Compound	Space group	Case	Functional	Remark	Bulk modulus K [GPa]
Br2Cl4KNiSb	C2, no. 5	-	PET-OMat-S (machine-learned potential)	-	16
Pt2NiCo3	C2/m	-	r²SCAN	-	211
Nb2CrMo	P4/mmm	-	MACE-MPA-0 (machine-learned potential)	-	243
CaNO2Ta	P4/mmm, no. 123	-	LDA	-	226
Ir2CuAl	P4/mmm	-	PET-OMat-S (machine-learned potential)	-	226
lanthanum potassium fluoride LaKF4	P4/mmm, no. 123	in the LaAgF4 lattice	PET-MAD-S 1.6 (machine-learned potential)	-	80
BrLaNiO6	P312, no. 149	-	HSE06	not the ground state	141
potassium cadmium tin chloride K2CdSnCl6	R3, no. 146	-	PBEsol	-	28